We ran PBEsol on As3Au4Pb2Sb in Cm and found that its average volume per atom is 25.6 Å3/atom.
We ran r2SCAN on the (001) surface of TiAl2 in Cmcm (3.8 Å film) and found that its E_vac − EF is 4.20 eV.
We ran PBEsol on the (100) face of Ge2NiPt in Pmn21 (3.6 Å film) and found that its near-Fermi-level density of states (DOS, window half-width ≈ 0.2 eV) is 0.416 states/eV per atom.
We ran LDA on the (110) surface of Pt in Fm-3m (4.2 Å film) (remark: doubtful: it includes the strain energy of another functional's geometry) and found that its surface energy is 2.63 J/m². When Pt (Fm-3m) is measured, the mean surface energy is 2.28 J/m² (polycrystal).